Simulation summary

According to PBE, rhombohedral Sb (R-3m) (-2% biaxial strain in the (10-10) plane) has a Drude plasma energy (mean over directions) of 2.600 eV, an energy relative to the unstrained cell of 4.098 meV/atom and a mean in-plane stress, positive in tension of -1.266 GPa.